r²SCAN predicts that a C vacancy with added 3 H near the interface of nitrided SiO2 on the polar faces of 4H-SiC (3.8 Å from interface 1 into the 4H-SiC, Si-face (0001) 4H-SiC in contact with nitrided SiO2) (remark: one site in one model; shallow levels aren't counted) has a stable charge with the Fermi level at the VBM of 4H-SiC of 1 e and a stable charge with the Fermi level at the CBM of 4H-SiC of -1 e.